Computed values

- Ti3Mo3B4 (titanium molybdenum boride) in Amm2, #38: the RPA on formation and cohesion (on r²SCAN's orbitals) cohesive energy by the RPA 6.18 eV per atom
- BaMgF4 (barium magnesium fluoride) in C2/c, #15: the RPA on formation and cohesion (on r²SCAN's orbitals) cohesive energy by the RPA 4.93 eV per atom, formation energy by the RPA -3.92 eV per atom
- ZrTi2O (zirconium titanium oxide) in Cmmm, #65: the RPA on formation and cohesion (on r²SCAN's orbitals) cohesive energy by the RPA 5.90 eV per atom
- HfZr2C3 (hafnium zirconium carbide) in P-3m1, #164: the RPA on formation and cohesion (on r²SCAN's orbitals) cohesive energy by the RPA 7.62 eV per atom
- boron subarsenide (B6As): the RPA on formation and cohesion (on r²SCAN's orbitals) cohesive energy by the RPA 5.41 eV per atom
- ordered Ba0.8Sr0.2O in I4/m, #87: the RPA on formation and cohesion (on r²SCAN's orbitals) cohesive energy by the RPA 4.94 eV per atom, formation energy by the RPA -2.84 eV per atom
- wolframite-type GaTaO4 in P2/c: the RPA on formation and cohesion (on r²SCAN's orbitals) cohesive energy by the RPA 6.10 eV per atom, formation energy by the RPA -2.67 eV per atom
- rock salt LiH: the RPA on formation and cohesion (on r²SCAN's orbitals) cohesive energy by the RPA 2.36 eV per atom, formation energy by the RPA -0.48 eV per atom; vs observed: cohesive energy 112.5 kcal/mol (298 K), formation enthalpy -21.6 kcal/mol (298 K, calorimetry)
- BaCu2S2 in I4/mmm: the RPA on formation and cohesion (on r²SCAN's orbitals) cohesive energy by the RPA 3.91 eV per atom, formation energy by the RPA -1.159 eV per atom
- fluorite-type CoSi2 in Fm-3m: the RPA on formation and cohesion (on r²SCAN's orbitals) cohesive energy by the RPA 4.70 eV per atom; vs observed: cohesive energy 341.1 kcal/mol (latent heat of sublimation)
- PdSn in Pnma: the RPA on formation and cohesion (on r²SCAN's orbitals) cohesive energy by the RPA 4.04 eV per atom
- Pt-In compound Pt3In2 in P63/mmc, #194: the RPA on formation and cohesion (on r²SCAN's orbitals) cohesive energy by the RPA 4.89 eV per atom